First-principles data

Task: estimate the r2SCAN result for Pd6Ge2Sb [P-62m, no. 189].
Answer: states at the Fermi level per eV per atom of its element (Pd 4d) 0.11, states at the Fermi level per eV per atom of its element (Ge 4s) 0.051, states at the Fermi level per eV per atom of its element (Ge 4p) 0.21, states at the Fermi level per eV per atom of its element (Sb 5s) 0.015 and states at the Fermi level per eV per atom of its element (Sb 5p) 0.20

Task: estimate the r2SCAN result for KTlV2O6 [C2/c, no. 15].
Answer: mean Bader basin volume (K) 20.3 Å³, mean Bader basin volume (Tl) 27.5 Å³, mean Bader basin volume (V) 7.9 Å³ and mean Bader basin volume (O) 18.5 Å³